At the AM05 level, In7PAs4Sb2 (R3m) (remark: doubtful: it includes the strain energy of another functional's geometry) shows a ΔHf of -0.2 eV atom⁻¹.
At the DFT-PBEsol level, Hf2LiGa (Fm-3m) shows a ΔHf of -0.1 eV atom⁻¹.
According to MS2, SrPt6B2 (P6/mmm) (remark: doubtful: it includes the strain energy of another functional's geometry) has a ΔHf of -0.4 eV atom⁻¹.
According to rSCAN, YNi2GeSb (I4mm) (remark: doubtful: it includes the strain energy of another functional's geometry) has a ΔHf of -0.7 eV atom⁻¹.
According to DFT-r2SCAN, TaTi2W3 (P4/mmm) has a ΔHf of 0.1 eV atom⁻¹.
At the RPA@r2SCAN level, MgCoO2 (P4/mmm) (remark: not the ground state; doubtful: the run may have ended in a false, metastable or unconverged electronic or spin state) shows a ΔHf of -2.0 eV atom⁻¹.
At the DFT-PBEsol level, WCrO4 (Immm) shows a ΔHf of -2.1 eV atom⁻¹.
According to DFT-PBEsol, LaAlCO (R-3m) has a ΔHf of -1.5 eV atom⁻¹.